Computed values

compound	space group	case	theory	remark	formation energy [eV/atom]	measured
Rb2PdBiAs	Amm2	-	GGA-PBE	-	-0.43	-
ZrSnSe4	P2/m	sheet, 1 layer	DFT-LDA	-	-0.73	-
Sb2S3	Pnma	-	PBE+D3	-	-0.31	formation enthalpy -157.7 kJ/mol (298 K)
HfZrTi2O8	Imm2	-	GGA-PBEsol	-	-3.33	-
Ta5As4	I4/m	-	DFT-LDA	doubtful: it includes the strain energy of another functional's geometry	-0.56	-
AuAsO3	C2/c	-	PBE+D4	doubtful: it includes the strain energy of another functional's geometry	-0.46	-
HgMg5S4Se2	Cm	-	GGA-PBE	-	-1.17	-
Si4GeC3	P-43m	-	DFT-LDA	-	0.21	-
Zn2AsBr	R3m	-	optB88-vdW	doubtful: it includes the strain energy of another functional's geometry	-0.43	-
Ti2Nb2CN3	I4/mmm	-	PET-MAD-S 1.6 (machine-learned potential)	-	-1.42	-
Ge4S2SeTe	Pm	-	r²SCAN	doubtful: it includes the strain energy of another functional's geometry	-0.16	-
HfOS	P213	-	DFT-LDA	-	-2.94	-